According to r²SCAN with HSE06 band edges, the O_i defect in kyanite (Al2SiO5) (P-1) has a no-phonon line energy for electron trapping by the defect in charge state -1 of 3.99 eV and an E_rel (e⁻ capture at q = -1) of 3.24 eV.
According to DD-RSH-CAM, the N_O defect in BaSr4Au2O8 (I4/mmm) has a donor level (0/+) above Ev of 2.09 eV, a donor level (0/+) below Ec of 2.31 eV, an acceptor level (-/0) above Ev of 3.27 eV and an acceptor level (-/0) below Ec of 1.14 eV.
At the r²SCAN+rVV10 level, the (1 0 0) surface of C8H9CoNO6 (P-1) (terminated by H (out of CH), with O, H, H, O, H, HN, O, CoH, C (out of CH) and HO beneath) shows an outward relaxation of surface H atoms relative to the slab center of -0.51 Å.
According to HSE06, the Cl_S defect in moly disulfide (P6_3/mmc) (remark: further charges may be stable; The perfect crystal gains by a distortion that a defect or a carrier set off in another calculation, so it is probably unstable at 0 K, and these numbers are for the undistorted form) has a donor level (0/+) above Ev of 1.00 eV and a donor level (0/+) below Ec of 0.74 eV.
According to r²SCAN+U, the (01-12) surface of chromic fluoride (R-3c) (terminated by a half layer of F, with F and Cr beneath) has a surface formation energy of 0.99 J/m^2.
At the HSE06 level, the V_O defect in beta-gallium sesquioxide (C2/m) (remark: shallow levels aren't counted) shows a most positive stable net charge of 2 e and a lowest charge at which the defect is stable of 0 e.
At the r²SCAN level, the neutral V_Zr defect in Gd4Zr3O12 (P-1) (Wyckoff 2i, x = 0.15, y = 0.6, z = 0.33, zirconium-rich growth) shows a formation energy of the unrelaxed defect of 18.16 eV and a total magnetic moment change ΔM of 2 μ_B.
According to r²SCAN, the (10-11) surface of HfTi2C2 (R-3m) (terminated by a half layer of Hf, with Ti beneath) has a surface formation energy of 3.21 J/m^2.
According to r²SCAN, a disordered solid solution of Cu0.875Mg0.125WO4 (P2/c) (remark: The cell didn't keep the structure that is given, since it was strained by 7%, so its values are those of a distorted form) has an average sphere-integrated spin moment magnitude per Cu atom of 0.69 μ_B.
According to r²SCAN, the (10-11) surface of Sc4SbS3 (P63/mmc) (ending in Sb (out of ScSb) over Sc (out of ScSb), Sc, Sc, S, S, ScS, ScSb, S, Sc (out of ScSb) and Sc) has a work function of 3.36 eV.
According to r²SCAN+rVV10, the (0 0 1) surface of Ba2Bi3 (Immm) (Ba-terminated, with 3 Bi beneath) has a surface formation energy of 0.84 J/m^2.
According to r²SCAN+rVV10, the (10-11) surface of GeSb4Te4 (P-3m1) (Te-terminated, with Sb and Te beneath) has a work function of 4.48 eV.
According to r²SCAN, a disordered solid solution of Ta2.25Cr0.75B4 (Immm) has an average sphere-integrated spin moment magnitude per Cr atom of 1.92 μ_B.
At the r²SCAN level, the (001) surface of Zr3S (Cmcm) (ending in ZrS over Zr) shows a work function of 3.14 eV.
According to HSE06, the (1 1 0) surface of ZnSn2O5 (Cmcm) (terminated by 2 O, with O beneath, from the bulk band edges) has an electron affinity (EA) of 4.71 eV.
At the r²SCAN level, the neutral V_Ca defect in scheelite-type calcium molybdenum oxide (Ca-rich growth conditions) shows a total magnetic moment change ΔM of 0.0 μ_B.
According to HSE06, a substitutional vanadium impurity at the Sn site in TiSn3O8 (Immm) (2b (0, 0.5, 0.5)) has a zero-phonon energy for hole capture at a centre of charge -1 of 2.36 eV, a relaxation energy E_rel (hole capture, initial charge -1) of 0.94 eV, a mean phonon energy of the q → q + 1 hole-capture transition with q = -1 of 80 meV, a Huang–Rhys factor S (lower bound, hole capture, q = -1) of 11.7, a crossing-point barrier for nonradiative multiphonon hole capture by the center in charge state -1 of 0.54 eV and a PL band maximum ħω_max for radiative capture of a VBM hole in charge state -1 of 1.42 eV.
According to r²SCAN with HSE06 band edges, the Ga_i defect in K2LiGaF6 (Fm-3m) has a transition level (+/3+) above Ev of 5.67 eV, a transition level (+/3+) below Ec of 3.36 eV, a donor level (0/+) above Ev of 6.70 eV, a donor level (0/+) below Ec of 2.33 eV, an acceptor level (-/0) above Ev of 7.01 eV and an acceptor level (-/0) below Ec of 2.02 eV.
At the r²SCAN with HSE06 band edges level, S on P's site in RuSi4P4 (P1) (site 1a at 0.16 0.02 0.32) (remark: further charges may be stable) shows a luminescence band width at 300 K for capture of a hole by the defect with charge -1 of 0.34 eV.
At the r²SCAN level, a dilute Sc solute on Ti's site in rock-salt TiC (Fm-3m) (remark: with a chemical potential of -1.96 eV for the replaced atom) shows an impurity solution energy relative to its pure element of -0.63 eV.
According to r²SCAN, a disordered solid solution of Cr0.75Nb0.25 (Im-3m) has a mean separation between nearest-neighbor niobium atoms of 2.71 Å, an average Nb–Cr bond length of 2.68 Å and a mean separation between nearest-neighbor chromium atoms of 2.63 Å.
According to r²SCAN with HSE06 band edges, the V_Ag defect in BaAg2S2 (P-3m1) (growth conditions most conducive to defect formation) has a midgap formation energy of 0.26 eV.
According to r²SCAN, a random alloy of Cu2Cd0.25Fe0.75GeSe4 (I-42m) has an E_mix of 2.0 meV atom⁻¹, a regular-solution interaction parameter of 0.086 eV per shared site, a density of 5.53 g cm⁻³ and an excess volume relative to Vegard's law of -0.1 %.
According to r²SCAN, a disordered solid solution of Hf0.762Y0.238NiAl (P-62m) has a volume of 16.0 A^3/atom.
At the r²SCAN+rVV10 level, Ca2Br3Cl (P-3m1) shows a monolayer thickness excluding van der Waals radii of 3.19 Å, a layer strain upon isolation from the bulk of 0.0 %, a center-to-center distance between adjacent layers in the bulk of 6.19 Å and a shortest interatomic distance between layers of 3.86 Å.
According to r²SCAN with HSE06 band edges, the Co_Sc defect in Sc4C3 (I-43d) (remark: further charges may be stable) has an acceptor level (-/0) above Ev of 0.09 eV, an acceptor level (-/0) below Ec of 0.92 eV, a double acceptor level (2-/-) above Ev of 0.37 eV and a double acceptor level (2-/-) below Ec of 0.64 eV.
At the r²SCAN+rVV10 with HSE06 band edges level, H vacancy in C7H10Al3FNO12P3 (P-1) (site 2i at 0.07 0.42 0.41) shows a zero-phonon energy for hole capture at a centre of charge -1 of 4.28 eV, a relaxation energy E_rel (hole capture, initial charge -1) of 0.91 eV, a mean phonon energy of the q → q + 1 hole-capture transition with q = -1 of 104 meV, a Huang–Rhys factor S (lower bound, hole capture, q = -1) of 8.8, a crossing-point barrier for nonradiative multiphonon hole capture by the center in charge state -1 of 3.10 eV and a PL band maximum ħω_max for radiative capture of a VBM hole in charge state -1 of 3.37 eV.
According to HSE06, the F_Te defect in Cd3ZnTe4 (I-42m) has a transition level (-/+) above Ev of 1.28 eV and a transition level (-/+) below Ec of 0.43 eV.
At the HSE06 level, the (10-10) surface of zinc telluride (P6_422) (terminated by a half layer of Zn2Te2, with ZnTe beneath, from the bulk band edges) shows an electron affinity (EA) of 3.91 eV. In experiments on ZnTe (F-43m), the electron affinity is 3.5 eV (approximate value).
According to r²SCAN, the (0 1 1) surface of uranyl(VI) iodate (P2_1/c) (I-terminated, with O beneath, from the bulk band edges) has a VBM depth below vacuum of 7.25 eV.
At the r²SCAN+rVV10 level, the (2 0 1) surface of calcium D-gluconate (C2) (terminated by H (out of HO), with O, HO (out of H3O), H2C2, 2 H (out of H3O), HC2, O (out of HO) and O beneath) shows a surface formation energy of 0.41 J/m^2.
According to r²SCAN, GaAl3N4 (Pm) has a distance between the nearest aluminum and nitrogen atoms of 1.88 Å and a distance between the nearest gallium and nitrogen atoms of 1.93 Å.